formula, symmetry, functional, volume [Å³ per atom]
Sc4As2PSe, P2/m, r²SCAN, 20.0
tetragonal Ba2CuUO6, I4/mmm, r2SCAN+U, 14.9
tetragonal Cs2RhBr4F2, I4/mmm, r2SCAN+rVV10, 30.4
cubic Rb3P6N11, P4132, r²SCAN, 14.6